DFT results

1. amorphous InGaZnO4 (cooled at 3 K/ps), Zn atom (bonded to 4 O and 1 H; to 4 O without the defect; 2.00 Å from the defect) at an O vacancy holding one H (charge +1; as H on metal; the missing O was bonded to 1 Ga and 2 Zn; nearest metals Ga at 1.5 Å, Zn at 2.0 Å, Zn at 2.6 Å, Ga at 2.9 Å and Ga at 2.9 Å): r²SCAN (remark: such values missed their lab check; a learned potential made the glass; includes a lasting rearrangement of the glass) nuclear quadrupole coupling constant C_Q of ⁶⁷Zn -17.0 MHz, quadrupolar asymmetry parameter η<sub>Q</sub> 0.79
2. amorphous SiO2 with 4.1 OH per nm², etch step (*O)2SiF2 + HF(g) → (*O)SiF3 + *OH (HF breaking the Si-O back bond, with a neighbouring group of the surface as the proton's relay; once the site has reacted with 1 HF), at a site where one Si atom starts bonded to F at 1.57, F at 1.58, O at 1.59, O at 1.61 Å, 1.45 nm² cell: transition-state theory on ωB97M-V//r2SCAN+rVV10 with a CCSD(T) cluster correction (remark: r2SCAN+rVV10 missed its lab check on barriers; a lower path may exist; one patch of a glass that a learned potential made; one site of one small amorphous model; the surface is metastable, as it has a lower form) log10 of the rate in s⁻¹ at which a free site reacts over the barrier with the gas at 1 Torr, 25 °C -24.6, log10 of the rate in s⁻¹ at which a free site reacts over the barrier with the gas at 1 Torr, 250 °C -12.8, log10 of the rate in s⁻¹ at which a free site reacts over the barrier with the gas at 1 Torr, 600 °C -6.5, log10 of the rate constant (s⁻¹) from the adsorbed state at 25 °C -23.6, log10 of the rate constant (s⁻¹) from the adsorbed state at 250 °C -8.0, log10 of the rate constant (s⁻¹) from the adsorbed state at 600 °C 0.3